First-principles data

* MoTaCa2O6 in P2_1/c: r2SCAN formation energy -3.0 eV per atom
* Ni9Co2Fe3P7 in P-6: PBEsol formation energy -0.5 eV per atom
* NaLaCuTe4 in P4/nmm: r2SCAN formation energy -1.0 eV per atom
* Fe4La3SrO12 in P2_1/m: r2SCAN+U formation energy -2.7 eV per atom